DFT results

compound & space group & theory & remark & result \\
\hline
monoclinic MgAl$_2$Te$_2$Se$_2$ & C2, no. 5 & r²SCAN and r²SCAN+rVV10 & signs depend on the cell's orientation & r12 (electronic contribution) -2.17 pm/V; r43 (electronic contribution) 1.91 pm/V; r61 (electronic contribution) -2.15 pm/V; r32 (electronic contribution) 1.93 pm/V; r22 (electronic contribution) -0.31 pm/V; r52 (electronic contribution) -0.37 pm/V \\
Ba(PF6)2 & P1 & r²SCAN and r²SCAN+rVV10 & signs depend on the cell's orientation & r12 (electronic contribution) 0.33 pm/V; r61 (electronic contribution) 0.33 pm/V; r22 (electronic contribution) -0.42 pm/V; r52 (electronic contribution) 0.17 pm/V; r41 (electronic contribution) 0.17 pm/V; r63 (electronic contribution) 0.17 pm/V \\
monoclinic Cd$_5$(BO$_3$)$_3$F & Cm, no. 8 & r2SCAN & signs depend on the cell's orientation & r13 (electronic contribution) 0.39 pm/V; r11 (electronic contribution) 0.55 pm/V; r33 (electronic contribution) -0.04 pm/V; r42 (electronic contribution) -0.56 pm/V; r31 (electronic contribution) 0.30 pm/V; r21 (electronic contribution) -0.74 pm/V \\
rhombohedral yttrium silver bismuth sulfide (Y$_4$AgBiS$_8$) & R3m, no. 160 & r²SCAN and r²SCAN+rVV10 & signs depend on the cell's orientation & r33 (electronic contribution) -0.34 pm/V; r13 (electronic contribution) 0.42 pm/V; r51 (electronic contribution) 0.40 pm/V; r22 (electronic contribution) -1.06 pm/V \\
rhombohedral bismuth scandium sulfide (BiScS$_3$) & R3c, no. 161 & r2SCAN & signs depend on the cell's orientation & r13 (electronic contribution) -0.04 pm/V; r33 (electronic contribution) 0.42 pm/V; r22 (electronic contribution) -0.01 pm/V; r51 (electronic contribution) -0.04 pm/V \\
hexagonal Li$_8$GeO$_6$ & P6$_3$cm, no. 185 & r2SCAN & signs depend on the cell's orientation & r33 (electronic contribution) 0.09 pm/V; r13 (electronic contribution) -0.21 pm/V; r51 (electronic contribution) -0.21 pm/V \\
TiSiO4 & F-43m & r2SCAN & signs depend on the cell's orientation & r41 (electronic contribution) -3.12 pm/V \\
rhombohedral zinc scandium gallium oxide (Zn$_3$ScGaO$_6$) & R3m, no. 160 & r2SCAN & signs depend on the cell's orientation & r51 (electronic contribution) -0.44 pm/V; r13 (electronic contribution) -0.43 pm/V; r33 (electronic contribution) -0.14 pm/V; r22 (electronic contribution) -0.01 pm/V \\